DFT results

SrRh2SiGe in Cmme, As(Si) defect, substituted fraction x = 1/6 | PBEsol | substitutional energy: 0.3 eV
Ga5Al2As7 in Imm2, Si(Ga) defect (site 3 of 3), substituted fraction x = 1/10 | BEEF-vdW (remark: doubtful: it includes the strain energy of another functional's geometry) | substitutional energy: 1.4 eV